Simulation summary

the I-43d Bi4Ge3O12 (110)/F-43m CdS (110) interface was studied in r2SCAN+rVV10 with HSE06 band edges, where its valence offset (film less substrate) equals -0.82 eV.